Computed values

trigonal AuNi8Zr3 [#156] was studied in r²SCAN (remark: metallic, and in good metals electrons carry most of the heat), where its B/G ratio equals 2.42, its longitudinal speed of sound equals 5.48 km s⁻¹, its transverse speed of sound equals 2.83 km s⁻¹, its average sound velocity equals 3.17 km s⁻¹, its characteristic Debye temperature Θ equals 397 K and its κ_ph,min equals 1.1 W/m·K.